## CsTiI₃ in P6₃/mmc
r2SCANh results
Eg (r2SCANh): 1.93 eV
r²SCANh direct–fundamental gap difference: 0.01 eV

## K2FeO4 in C2/m
r2SCANh results
Eg (r2SCANh): 2.88 eV
r²SCANh direct–fundamental gap difference: 0.00 eV

## CuAlGeS₄ in Imma
r2SCANh results
Eg (r2SCANh): 0.98 eV

## CoTcCl₆ in R3
r2SCANh results
Eg (r2SCANh): 2.53 eV
r²SCANh direct–fundamental gap difference: 0.01 eV

## Pb₅CuF₁₂ in C2/m
r2SCANh results
Eg (r2SCANh): 3.71 eV
r²SCANh direct–fundamental gap difference: 0.06 eV

## K₂MnO₄ in Fd3̄m
r2SCANh results
Eg (r2SCANh): 1.35 eV
r²SCANh direct–fundamental gap difference: 0.00 eV

## Cs₂KMnCl₆ in I4/mmm
r2SCANh results
Eg (r2SCANh): 1.31 eV
r²SCANh direct–fundamental gap difference: 0.03 eV

## MnFeP₂O₇ in P1
r2SCANh results
Eg (r2SCANh): 2.97 eV
r²SCANh direct–fundamental gap difference: 0.02 eV

## CoAlCrO4 in Imma
r2SCANh results
Eg (r2SCANh): 3.33 eV
r²SCANh direct–fundamental gap difference: 0.04 eV

## Sr₂FeOsO₆ in I4/m
r2SCANh results
Eg (r2SCANh): 1.68 eV
r²SCANh direct–fundamental gap difference: 0.29 eV